PBE predicts that the point defect Ag_Zn (site 1 of 2) in ordered Mg0.5Zn0.5O (P3m1, no. 156) (sublattice concentration 1/8) has a net spin moment of the cell of 1 μB and a largest spin moment on one atom of 0.302 μB.
PBEsol gives the point defect Hf_Y in YCuZnP2 (P3m1, no. 156) (sublattice concentration 1/6) (remark: doubtful) a net spin moment of the cell of 0.307 μB and a largest spin moment on one atom of 0.068 μB.
PBE gives a neutral N vacancy (site 4 of 4) in GaAl5N6 (R3) (48-atom cell) a net spin moment of the cell of 0.999 μB and a largest spin moment on one atom of 0.185 μB.
PBEsol gives the point defect Sb_Zr (site 2 of 2) in Zr3SiO8 (Cmmm, no. 65) (sublattice concentration 1/6) (remark: doubtful) a net spin moment of the cell of 0.258 μB and a largest spin moment on one atom of 0.061 μB.
LAK gives Fe substituting for Co in TiCoSb (R3m) (under -2% of biaxial strain in the (111) plane (on the ordered crystal's own axes), 25% Fe) a net spin moment of the cell of 1 μB and a largest spin moment on one atom of 1.665 μB.
r2SCAN predicts that the point defect C_N (site 4 of 4) in MgZnSi2N4 (P2_1, no. 4) (12.5% C doping) has a net spin moment of the cell of 1 μB and a largest spin moment on one atom of 0.355 μB.
PBE predicts that Y substituting for Zr (site 1 of 2) in HfZr3O8 (I-42m) (1 in 6) has a net spin moment of the cell of 0.943 μB and a largest spin moment on one atom of 0.108 μB.
rev-vdW-DF2 gives the neutral point defect Cr_i in CrSiTe3 (R-3, no. 148) (30-site supercell) (remark: doubtful: the moment doesn't fit the electron count, so bands are partly filled on this k-mesh) a net spin moment of the cell of 21.83 μB and a largest spin moment on one atom of 3.546 μB.
PBEsol gives the neutral point defect Te_Bi in a sheet of SrBiTe2F (20-site supercell) (remark: doubtful) a net spin moment of the cell of 0.106 μB and a largest spin moment on one atom of 0.022 μB.
r2SCAN gives the neutral point defect V_Cu in Cu2InGaO4 (C2/m, no. 12) (32-site supercell) a net spin moment of the cell of 1 μB and a largest spin moment on one atom of 0.156 μB.
rev-vdW-DF2 gives the point defect Se_As (next to 6 Na and 3 Sr) in NaSrAs (P-62m, no. 189) (sublattice concentration 1/9) (remark: doubtful) a net spin moment of the cell of 0.404 μB and a largest spin moment on one atom of 0.012 μB.
LDA gives the point defect Al_C in bütschliite K2CaC2O6 (25% Al doping) (remark: doubtful) a net spin moment of the cell of 0.000 μB and a largest spin moment on one atom of 0.000 μB.
LDA gives a neutral Br interstitial in KO3Br (R3m) (45-atom cell) a net spin moment of the cell of 1 μB and a largest spin moment on one atom of 0.411 μB.
revPBE gives the neutral point defect V_Zr in ZrO2 (P4_2/nmc, no. 137) (24-site supercell) a net spin moment of the cell of 4 μB and a largest spin moment on one atom of 0.635 μB.
PBE0 predicts that the neutral point defect V_In (site 1 of 6) in In6PAs5 (P3m1, no. 156) (36-site supercell) (remark: doubtful) has a net spin moment of the cell of 0.000 μB and a largest spin moment on one atom of 0.000 μB.
PBEsol gives the neutral point defect V_In in a sheet of InTe (36-site supercell) (remark: doubtful) a net spin moment of the cell of 0.314 μB and a largest spin moment on one atom of 0.007 μB.
rev-vdW-DF2 gives the point defect Tl_Pb (site 1 of 4) in Pb2ZnO3 (P4mm, no. 99) (12.5% Tl doping) (remark: doubtful) a net spin moment of the cell of 0.261 μB and a largest spin moment on one atom of 0.021 μB.
r2SCAN gives the point defect N_O (site 2 of 2) in ordered In1.5Ga0.5O3 (R3, no. 146) (sublattice concentration 1/24) a net spin moment of the cell of 1 μB and a largest spin moment on one atom of 0.644 μB.
PBEsol gives the neutral point defect V_Ta (site 3 of 3) in ordered Ta1.5Nb0.5O5 (Amm2, no. 38) (28-site supercell) a net spin moment of the cell of 5 μB.
LDA predicts that the point defect Mo_V in a sheet of VF4 (sublattice concentration 1/4) has a net spin moment of the cell of 3 μB and a largest spin moment on one atom of 0.981 μB.
PBEsol+D3(BJ) predicts that the point defect As_S (site 1 of 2) in Mg4S2SeTe (Imma, no. 74) (sublattice concentration 1/8) (remark: doubtful) has a net spin moment of the cell of 0.199 μB and a largest spin moment on one atom of 0.102 μB.
r2SCAN gives Br substituting for S in O3-type NaCrS2 (R-3m) (1 in 14) a net spin moment of the cell of 22 μB and a largest spin moment on one atom of 2.998 μB.
HSE06 gives Bi substituting for Te in CdHgSTe (R3m) (1 in 7) (remark: doubtful) a net spin moment of the cell of 1 μB.
PBE predicts that the neutral point defect V_N (next to 3 Ge and 1 Mg) in MgGeN2 (P3m1, no. 156) (biaxially strained by +2% in the (0001) plane (ordered-cell indices), supercell of 36 atoms) (remark: doubtful) has a net spin moment of the cell of 0.119 μB and a largest spin moment on one atom of 0.016 μB.